DFT results

optB88-vdW//rev-vdW-DF2 gives the formation of C* and H* from surface-bound CH on the (110) facet of Mo with preadsorbed O at an areal density of 10.7 nm⁻² (1.12 nm² cell) (remark: not checked against measurements; the layer rearranges into a lower form than its reference; the layer has a lower arrangement that the search missed) a reaction energy (each species adsorbed separately) of 0.01 eV.